Simulation summary

formula, symmetry, functional, compression modulus [GPa]
NbSe, Pm-3m, DFT (PBEsol), 135